First-principles data

Q: What does r2SCAN meta-GGA give for TmCo2Ge2 (space group I4/mmm, no. 139)?
A: The interband ε2 at 3 eV is 12 and the interband ε2 at 5 eV is 8.4.

Task: estimate the r2SCAN+rVV10 result for TaMo3Se2S6 (space group Pmm2, no. 25).
Answer: interband ε2 at 0.5 eV 12, interband ε2 at 0.75 eV 5.0, interband ε2 at 1 eV 1.5, interband ε2 at 1.25 eV 0.73, interband ε2 at 1.5 eV 0.66 and interband ε2 at 2 eV 3.8

Q: What does r2SCAN meta-GGA give for Nb2GeC MAX phase (space group P63/mmc)?
A: The interband ε2 at 3 eV is 17 and the interband ε2 at 5 eV is 11.

Q: What does r2SCAN meta-GGA give for Ag5Zn5Ga2 (space group C2/m, no. 12)?
A: The interband ε2 at 3 eV is 8.2 and the interband ε2 at 5 eV is 3.1.